Q: What does r²SCAN-L give for Rb2WClBr5 (space group I4mm, No. 107)?
A: The density of electronic states g(E) within roughly 0.4 eV on either side of the Fermi level is 0.835 states/eV per atom.

Q: What does DFT-PBEsol give for an As_Sb center in enargite-type Cu3SbS4 (1 out of 4)?
A: The density of electronic states g(E) within roughly 0.4 eV on either side of the Fermi level is 0.303 states/eV per atom.

Task: estimate the GFN1-xTB (tight binding) result for Pt10SeS7 (space group P1, No. 1).
Answer: density of electronic states g(E) within roughly 0.4 eV on either side of the Fermi level 0.359 states/eV per atom

Task: estimate the rev-vdW-DF2 result for a Pb_In center in MgPd3In3 (space group R-3m, No. 166) (1 out of 12).
Answer: density of electronic states g(E) within roughly 0.4 eV on either side of the Fermi level 0.413 states/eV per atom

Q: What does vdW-DF2 give for nickel aluminate (space group Fd-3m, No. 227)?
A: The density of electronic states g(E) within roughly 0.4 eV on either side of the Fermi level is 0.465 states/eV per atom, the spin polarization near the Fermi level is -99.99 % and the maximum atom-resolved spin moment is 1.608 μB.

Q: What does DFT-r2SCAN give for a P_Se center (site 1 of 2) in Nb2MoSe2Te4 (space group P3m1, No. 156) (1 out of 8) (remark: doubtful: the cells may differ in a second way, such as a distortion that only some of them made, so their differences needn't come from the stated change)?
A: The density of electronic states g(E) within roughly 0.4 eV on either side of the Fermi level is 0.600 states/eV per atom.

Task: estimate the DFT-r2SCAN result for a V_Mg⁰ center (site 3 of 3) in Mg5Pt3 (space group P-1, No. 2) (32-atom host supercell).
Answer: density of electronic states g(E) within roughly 0.4 eV on either side of the Fermi level 0.321 states/eV per atom

Q: What does DFT-HSE06 give for Zr3PdAu2Zn3 (space group P-62m, No. 189)?
A: The density of electronic states g(E) within roughly 0.4 eV on either side of the Fermi level is 0.514 states/eV per atom.